First-principles data

Task: estimate the PBEsol on r2SCAN geometries result for migration of the chromium interstitial in hexagonal TaN (P$\bar{6}$m2) (remark: not checked against measurements).
Answer: migration barrier (within the (001) plane) 3.30 eV, upper bound on the migration barrier (in all three dimensions) 3.83 eV and solution energy at the highest saddle (against bulk Cr) 11.88 eV

Q: What does optB86b-vdW on r2SCAN geometries give for vacancy-mediated migration of aluminum in hexagonal NbSi$_{2}$ (P6$_{2}$22) (on Si's site, paired with a vacancy of Si) (remark: not checked against measurements; activation energies built on it missed their lab check)?
A: The migration barrier (along [001]) is 0.74 eV, the upper bound on the migration barrier (in all three dimensions) is 0.87 eV and the top of the highest hop in which the guest moves (above the lowest guest-vacancy pair) is 0.72 eV.